Computed values

DFT-r2SCAN predicts that MoTiSi3C5 [P3m1] has a density ρ of 4.194 g/cm³, an average nearest-neighbor distance of 1.920 Å, a lattice parameter a of 3.134 Å, a length of lattice vector c of 13.41 Å and an average distance from the Mo site to its 4 nearest neighbors of 2.042 Å. DFT-r2SCAN predicts that YHfRuAg [P4mm] has a density ρ of 9.875 g/cm³, an average nearest-neighbor distance of 2.866 Å, a lattice parameter a of 3.317 Å, a length of lattice vector c of 7.279 Å and an average distance from the Hf site to its 13 nearest neighbors of 3.029 Å. DFT-r2SCAN predicts that ordered Cs0.5Rb0.5HgBi [P4mm] has a density ρ of 7.317 g/cm³, an average nearest-neighbor distance of 3.317 Å, a lattice parameter a of 5.253 Å, a length of lattice vector c of 8.533 Å and an average distance from the Hg site to its 4 nearest neighbors of 3.089 Å. DFT-r2SCAN predicts that cadmium selenide [R3m] has a density ρ of 5.507 g/cm³, an average nearest-neighbor distance of 2.656 Å, a lattice parameter a of 4.339 Å, a length of lattice vector c of 42.48 Å and an average distance from the Se site to its 4 nearest neighbors of 2.656 Å. When CdSe (hexagonal, P63mc) is measured, the density is 5.67 g/cm³. DFT-HSE06 gives YSbV2O8 [P2] a density ρ of 4.076 g/cm³, an average nearest-neighbor distance of 1.784 Å, a lattice parameter a of 5.307 Å, a unit-cell edge length b of 6.085 Å, a length of lattice vector c of 6.113 Å and a β (conventional cell) of 114.6 degrees. DFT-r2SCAN gives LaIrGe [P-6m2] a density ρ of 9.883 g/cm³, an average nearest-neighbor distance of 2.732 Å, a lattice parameter a of 4.266 Å, a length of lattice vector c of 4.305 Å and an average distance from the Ir site to its 3 nearest neighbors of 2.463 Å. DFT-r2SCAN predicts that TiSe2 [Fd-3m] has a density ρ of 5.045 g/cm³, an average nearest-neighbor distance of 2.561 Å, a lattice parameter a of 10.27 Å and an average distance from the Se site to its 3 nearest neighbors of 2.561 Å. Experimentally, TiSe2 (hexagonal, P-3m1) has a density of 5.26 g/cm³. DFT-r2SCAN predicts that FrCsAgGaCl6 [F-43m] has a density ρ of 4.514 g/cm³, an average nearest-neighbor distance of 2.687 Å, a lattice parameter a of 10.32 Å and an average distance from the Ga site to its 6 nearest neighbors of 2.401 Å. DFT-r2SCAN predicts that KGaS2 [C2/c] has a density ρ of 2.648 g/cm³, an average nearest-neighbor distance of 2.518 Å, a lattice parameter a of 8.111 Å, a unit-cell edge length b of 10.43 Å, a length of lattice vector c of 6.001 Å and a β (conventional cell) of 121.2 degrees. DFT-HSE06 gives VTlF3 [Pm-3m] a density ρ of 6.930 g/cm³, an average nearest-neighbor distance of 2.282 Å, a lattice parameter a of 4.214 Å and an average distance from the Tl site to its 12 nearest neighbors of 2.980 Å. DFT-r2SCAN predicts that Sc4HfZrCo6 [I4/mmm] has a density ρ of 7.054 g/cm³, an average nearest-neighbor distance of 2.712 Å, a lattice parameter a of 4.465 Å, a length of lattice vector c of 18.97 Å, an average distance between Zr and its 8 nearest neighbours of 2.705 Å and an average distance between Hf and its 8 nearest neighbours of 2.705 Å. DFT-r2SCAN gives Zn3BN3 [P4/mmm] a density ρ of 5.699 g/cm³, an average nearest-neighbor distance of 1.739 Å, a lattice parameter a of 3.033 Å, a length of lattice vector c of 7.886 Å and a mean distance between the Zn site and its first-shell neighbors of 2.171 Å. DFT-r2SCAN predicts that Ca2H2O2ClBr [P3m1] has a density ρ of 2.872 g/cm³, an average nearest-neighbor distance of 1.752 Å, a lattice parameter a of 3.898 Å, a length of lattice vector c of 10.09 Å and an average distance from the Ca site to its 3 nearest neighbors of 2.338 Å. DFT-r2SCAN predicts that Hf2B [R3m] has a density ρ of 12.51 g/cm³, an average nearest-neighbor distance of 2.471 Å, a lattice parameter a of 3.169 Å, a length of lattice vector c of 33.68 Å and a mean distance between the Hf site and its first-shell neighbors of 2.943 Å. DFT-r2SCAN gives Mg3CaO4 [Cmmm] a density ρ of 3.512 g/cm³, an average nearest-neighbor distance of 2.149 Å, a lattice parameter a of 6.195 Å, a unit-cell edge length b of 8.747 Å, a length of lattice vector c of 3.089 Å and an average distance from the Mg site to its 6 nearest neighbors of 2.162 Å. DFT-PBEsol predicts that In3TeIS [P3m1] has a density ρ of 6.020 g/cm³, an average nearest-neighbor distance of 3.003 Å, a lattice parameter a of 4.223 Å, a length of lattice vector c of 11.27 Å and an average distance from the I site to its 6 nearest neighbors of 3.318 Å. DFT-r2SCAN predicts that Ir2PtNi [I-4m2] has a density ρ of 19.49 g/cm³, an average nearest-neighbor distance of 2.678 Å, a lattice parameter a of 3.787 Å, a length of lattice vector c of 7.583 Å and an average distance from the Pt site to its 12 nearest neighbors of 2.679 Å. DFT-r2SCAN predicts that V6RuMo [Amm2] has a density ρ of 7.757 g/cm³, an average nearest-neighbor distance of 2.546 Å, a lattice parameter a of 4.265 Å, a unit-cell edge length b of 6.013 Å, a length of lattice vector c of 8.391 Å and an average distance from the Ru site to its 8 nearest neighbors of 2.597 Å. DFT-r2SCAN predicts that C3GeSi10 [R3m] has a density ρ of 2.888 g/cm³, an average nearest-neighbor distance of 2.084 Å, a lattice parameter a of 3.513 Å, a length of lattice vector c of 62.88 Å and an average distance from the C site to its 4 nearest neighbors of 2.014 Å. DFT-HSE06 gives Ba2Ti3O8 [C2/m] a density ρ of 4.870 g/cm³, an average nearest-neighbor distance of 2.021 Å, a lattice parameter a of 12.43 Å, a unit-cell edge length b of 6.174 Å, a length of lattice vector c of 5.162 Å and a β (conventional cell) of 109.8 degrees. As measured, Ba2Ti3O8 (phase not stated) has a density of 5.91 g/cm³. DFT-r2SCAN predicts that RbLiZnS2 [C2/c] has a density ρ of 3.301 g/cm³, an average nearest-neighbor distance of 2.582 Å, a lattice parameter a of 7.533 Å, a unit-cell edge length b of 11.18 Å, a length of lattice vector c of 6.327 Å and a β (conventional cell) of 123.1 degrees. DFT-r2SCAN predicts that ordered YInSe0.5S2.5 [P1] has a density ρ of 4.376 g/cm³, an average nearest-neighbor distance of 2.601 Å, a lattice parameter a of 6.798 Å, a unit-cell edge length b of 6.832 Å, a length of lattice vector c of 7.164 Å and an average distance between Se and its 4 nearest neighbours of 2.799 Å. DFT-r2SCAN gives LiCuS [P6_3/mmc] a density ρ of 3.841 g/cm³, an average nearest-neighbor distance of 2.421 Å, a lattice parameter a of 3.852 Å, a length of lattice vector c of 6.901 Å and an average distance from the Li site to its 12 nearest neighbors of 2.815 Å. DFT-PBEsol gives ordered SbTeSe0.75S0.25 [P1] a density ρ of 6.066 g/cm³, an average nearest-neighbor distance of 2.647 Å, a lattice parameter a of 7.285 Å, a unit-cell edge length b of 7.588 Å, a length of lattice vector c of 7.819 Å and an average distance between Se and its 3 nearest neighbours of 2.794 Å. r2SCAN+D3(BJ) predicts that ordered P2Se0.75S0.25 [P1] has a density ρ of 3.078 g/cm³, an average nearest-neighbor distance of 2.236 Å, a lattice parameter a of 5.725 Å, a unit-cell edge length b of 6.553 Å, a length of lattice vector c of 7.996 Å and an average distance between Se and its 2 nearest neighbours of 2.293 Å. r2SCAN+D3(BJ) predicts that SiAsH [R3m] has a density ρ of 3.007 g/cm³, an average nearest-neighbor distance of 1.775 Å, a lattice parameter a of 3.658 Å and an average distance from the As site to its 3 nearest neighbors of 2.359 Å. r2SCAN+D3(BJ) gives VOCl2Br [C2/m] a density ρ of 3.391 g/cm³, an average nearest-neighbor distance of 2.101 Å, a lattice parameter a of 12.85 Å, a unit-cell edge length b of 3.555 Å, a length of lattice vector c of 11.00 Å and a β (conventional cell) of 121.9 degrees. DFT-r2SCAN predicts that VW3CN3 [P-6m2] has a density ρ of 13.84 g/cm³, an average nearest-neighbor distance of 2.151 Å, a lattice parameter a of 5.706 Å, a length of lattice vector c of 2.793 Å and an average distance from the V site to its 6 nearest neighbors of 2.137 Å. DFT-r2SCAN predicts that Ti3C [Cmmm] has a density ρ of 4.456 g/cm³, an average nearest-neighbor distance of 2.089 Å, a lattice parameter a of 4.285 Å, a unit-cell edge length b of 8.933 Å, a length of lattice vector c of 3.031 Å and an average distance from the C site to its 6 nearest neighbors of 2.095 Å. DFT-PBEsol gives La2Pd2PSbO2 [P4mm] a density ρ of 7.527 g/cm³, an average nearest-neighbor distance of 2.409 Å, a lattice parameter a of 4.197 Å, a length of lattice vector c of 8.456 Å and an average distance from the Sb site to its 4 nearest neighbors of 2.639 Å. DFT-r2SCAN predicts that ZrTi5 [Cmmm] has a density ρ of 5.019 g/cm³, an average nearest-neighbor distance of 2.774 Å, a lattice parameter a of 4.842 Å, a unit-cell edge length b of 9.297 Å, a length of lattice vector c of 4.859 Å and a mean distance between the Ti site and its first-shell neighbors of 3.010 Å. DFT-r2SCAN predicts that Nb4N3 [R-3m] has a density ρ of 8.183 g/cm³, an average nearest-neighbor distance of 2.182 Å, a lattice parameter a of 3.104 Å, a length of lattice vector c of 30.18 Å and a mean distance between the Nb site and its first-shell neighbors of 2.196 Å. As measured, NbN0.75 (alloy, γ, I4/mmm) has a density of 8.32 g/cm³ (pycnometric).